At the r2SCAN level, TiNb3Al4 (Pmn21) shows a reflectivity at 450 nm of 52 %, a reflectivity at 550 nm of 53 %, a reflectivity at 633 nm of 55 % and a reflectivity at 650 nm of 55 %.

According to r2SCAN, Sr4MgAg3 (Pmm2) has a reflectivity at 450 nm of 64 %, a reflectivity at 550 nm of 66 %, a reflectivity at 633 nm of 71 % and a reflectivity at 650 nm of 72 %.

According to r²SCAN+U, AgMn7O12 (Im-3) has a reflectivity at 450 nm of 22 %, a reflectivity at 550 nm of 19 %, a reflectivity at 633 nm of 22 % and a reflectivity at 650 nm of 22 %.

At the r2SCAN level, Y6RuZn5 (Cmmm) shows a reflectivity at 450 nm of 48 %, a reflectivity at 550 nm of 49 %, a reflectivity at 633 nm of 47 % and a reflectivity at 650 nm of 47 %.

According to r2SCAN, NbMnNiIr (Pmmm) has a reflectivity at 450 nm of 63 %, a reflectivity at 550 nm of 62 %, a reflectivity at 633 nm of 62 % and a reflectivity at 650 nm of 62 %.

At the r2SCAN level, Sc2HfAs2 (P4/mbm) shows a reflectivity at 450 nm of 40 %, a reflectivity at 550 nm of 45 %, a reflectivity at 633 nm of 45 % and a reflectivity at 650 nm of 45 %.

At the r2SCAN level, NbRh5Ga4 (P4/mmm) shows a reflectivity at 450 nm of 48 %, a reflectivity at 550 nm of 51 %, a reflectivity at 633 nm of 52 % and a reflectivity at 650 nm of 52 %.

At the r2SCAN level, Y2Rh3Ga (R-3m) shows a reflectivity at 450 nm of 61 %, a reflectivity at 550 nm of 58 %, a reflectivity at 633 nm of 58 % and a reflectivity at 650 nm of 59 %.